Si: silicon with 1 Al added and 3 Si removed, in charge state +1, structure 67ad53 | PBEsol | E − E_start -0.54 eV